Simulation summary

Q: What does r2SCAN give for FeCoMn (Pnma) (+2% uniaxial strain along [010], other dimensions held)?
A: The average nearest-neighbor distance is 2.419 angstrom, the shortest Fe–neighbor distance in the first coordination shell is 2.415 angstrom and the longest Fe bond length in the first coordination shell is 2.461 angstrom.